Simulation summary

r2SCAN gives Y₄Ir₂N [#227] a magnetization M of 0.00 μB/atom.
r2SCAN predicts that Ca2Ge [P-62m] has a bulk modulus B_0 of 40 GPa.
HSE06 predicts that KHf₂N₃ [#194] has a computed band gap E_g of 2.77 eV.
r²SCAN+rVV10 predicts that Nb5S2 [I4/mmm] has a magnetization M of 0.00 μB/atom.
r2SCAN gives the (011) surface plane of Na₂₂Sb₇S₃₁ [#3] a surface formation energy of 0.28 J/m².
r2SCAN gives BaAgPO₄ [#14] a crystallographic density D_x of 5.37 g cm⁻³, a decomposition energy (negative if stable) of 21 meV per atom and an E_coh of 5.21 eV/atom.
r2SCAN predicts that Sr₃Pt₂ [#148] has a magnetization M of 0.00 μB/atom.
r2SCAN gives C15 HfW2 [Fd-3m] a modulus of elasticity in shear of 102 GPa and an elastic modulus of 267 GPa.
r2SCAN gives BaAl₂SiO₆ [#155] a mean atomic volume of 15.2 Å³ per atom.
r²SCAN+U predicts that Ba₂SrLa₂Cu₂Ti₃O₁₅ [#28] has a magnetization M of 0.00 μB/atom.
r2SCAN gives Ba₅Nb₅O₁₄ [#10] (remark: the magnetic order is undecided) a largest local moment of 0.07 μ_B, a μ_0M of 0.01 T, an abs((N_↑ − N_↓)/(N_↑ + N_↓)) at E_F of 2 % and a magnetic energy difference ΔE = E_other − E_FM (lowest-energy other order) of 1 meV per magnetic atom.
r2SCAN predicts that the (011) surface of LiMgMnIn14As16 [C2] has a surface formation energy of 0.59 J/m².
r²SCAN+rVV10 gives Th2Te3Se [P21/m] (elements: metals) a formation energy E_f of the most favorable swap defect between two different elements of 5.22 eV.
r2SCAN gives Cu₂Cd₂Zn₂GeS₇ [#44] an electronic dielectric permittivity ε_el (r2SCAN meta-GGA) of 9.79.
r2SCAN gives La₂AlP₃ [#62] a crystallographic density D_x of 4.66 g cm⁻³, a decomposition energy (negative if stable) of 40 meV per atom and an E_coh of 5.03 eV/atom.
HSE06 predicts that KBa₄GaAs₂Te₃ [#14] has a computed E_g (direct) of 1.96 eV and a computed E_gap with SO coupling of 1.82 eV.